Simulation summary

Q: What does WC give for orthorhombic Na₅LiS₆ in Amm2 (+2.4% equibiaxial strain in (010), other strain components zero)?
A: The electron effective mass is 0.36 m_0.

Q: What does DFT-PBEsol give for CdSnO3 in R32 (+2.25% uniaxial strain along [1-100])?
A: The lattice parameter a is 5.658 Å, the c lattice constant is 14.35 Å, the crystal density is 7.115 g/cm3, the average nearest-neighbor distance is 2.112 Å, the shortest O–X distance (X in the first shell) is 2.061 Å and the maximum first-shell O–neighbour separation r_max is 2.213 Å.
In the lab, unstrained CdSnO3 (perovskite type, Pnma) shows a density of 7.615 g/cm³ (X-ray cell volume).